formula	symmetry	theory	result
MgZnPbSnS4	P2/m	CHGNet 0.3.0 (machine-learned potential)	lowest optical phonon at the zone centre (negative if imaginary) 23.15 cm⁻¹
AlGa3In2Sb6	P3m1, trigonal	DFT (PBEsol)	lowest optical phonon at the zone centre (negative if imaginary) 24.62 cm⁻¹; mean lattice thermal conductivity at 300 K 9.637 W/(m K); lattice thermal conductivity across the c axis at 300 K 10.99 W/(m K); mean lattice thermal conductivity at 300 K with a single isotope of each element 9.739 W/(m K)
SnPd2Li	Fm-3m, cubic	BEEF-vdW	lowest optical phonon at the zone centre (negative if imaginary) 109.7 cm⁻¹
LaScGa2	Fm-3m	PET-OMAD-S (machine-learned potential)	lowest optical phonon at the zone centre (negative if imaginary) 141.4 cm⁻¹